Crystal & Space group & System & Method & Remark & Result \\
\hline
Al & Fm$\bar{3}$m, #225 & Li_Al at the (111) intrinsic stacking fault & r²SCAN (VASP) & - & relaxation volume (far from the fault) 0.1 Å³ \\
Mo & - & V$_{\mathrm{Mo}}$-Ti$_{\mathrm{Mo}}$ associate, lowest-energy structure on the migration pathway & RPBE & a rival form or path lies close; the same calculation in PBEsol missed its lab check & relaxation volume -5.6 Å³ \\
Si & - & H$_{\mathrm{i}}$-Al$_{\mathrm{Si}}$ associate, lowest-energy configuration for each charge state & HSE06 & - & relaxation volume (charge 0) 12.2 Å³; slope of the formation energy with tensile biaxial strain in the (001) plane (charge 0, minimum over orientations) -98 meV/%; slope of the formation energy with tensile biaxial strain in the (001) plane (charge 0, maximum over orientations) -85 meV/%; slope of the formation energy with tensile strain under uniaxial stress along [110] (charge 0, minimum over orientations) -52 meV/%; slope of the formation energy with tensile strain under uniaxial stress along [110] (charge 0, maximum over orientations) -36 meV/% \\
CaF2-type NiSi$_{2}$ & - & W$_{\mathrm{Ni}}$ center & r2SCAN & not checked against measurements & relaxation volume 8.9 Å³; slope of the formation energy with tensile biaxial strain in the (001) plane -55 meV/%; slope of the formation energy with tensile strain under uniaxial stress along [100] -16 meV/% \\
GaP & - & Mn$_{\mathrm{Ga}}$ center, lowest-energy configuration for each charge state & r2SCAN & not checked against measurements & relaxation volume (charge -1, Fermi level at the valence band top) 2.7 Å³; relaxation volume (charge -1, Fermi level at the conduction band bottom) 5.7 Å³; slope of the formation energy with tensile biaxial strain in the (001) plane (charge -1, Fermi level at the valence band top) -17 meV/%; slope of the formation energy with tensile strain under uniaxial stress along [110] (charge -1, Fermi level at the valence band top) -8 meV/% \\
InGaZnO$_{4}$ & P2/m, #10 & V$_{\mathrm{O}}$-Si$_{\mathrm{Ga}}$ associate, cation-ordered structure, lowest-energy configuration for each charge state & r2SCAN & the pair may not be bound; not checked against measurements & relaxation volume (charge +3, Fermi level at the valence band top) 8.7 Å³; relaxation volume (charge +3, Fermi level at the conduction band bottom) 18.2 Å³; slope of the formation energy with tensile biaxial strain in the (001) plane (charge +3, Fermi level at the valence band top) 208 meV/%; slope of the formation energy with tensile strain under uniaxial stress along [100] (charge +3, Fermi level at the valence band top) 10 meV/% \\
diamond-cubic Ge & Fd-3m & Mg on Ge's site, in its lowest form at each charge & HSE06 & - & relaxation volume (charge -2, Fermi level at the valence band top) 12.6 Å³; relaxation volume (charge -2, Fermi level at the conduction band bottom) -3.7 Å³; slope of the formation energy with tensile biaxial strain in the (001) plane (charge -2, Fermi level at the valence band top) -74 meV/%; slope of the formation energy with tensile strain under uniaxial stress along [110] (charge -2, Fermi level at the valence band top) -36 meV/% \\
GaN & - & F$_{\mathrm{N}}$-Al$_{\mathrm{Ga}}$ associate, lowest-energy configuration for each charge state & r2SCAN & not checked against measurements & relaxation volume (charge 0) 3.8 Å³; slope of the formation energy with tensile biaxial strain in the (001) plane (charge 0) 26 meV/%; slope of the formation energy with tensile strain under uniaxial stress along [100] (charge 0, minimum over orientations) -36 meV/%; slope of the formation energy with tensile strain under uniaxial stress along [100] (charge 0, maximum over orientations) 87 meV/% \\